Calculated properties

| formula | system | theory | refractive index at 589 nm, if that lies below the direct gap, on HSE06's bands | birefringence at 589 nm, if that lies below the direct gap, on HSE06's bands |
|---|---|---|---|---|
| brownmillerite C4AF | wavelength: 589 | HSE06 with independent particles, at 589 nm | 1.90 | 0.103 |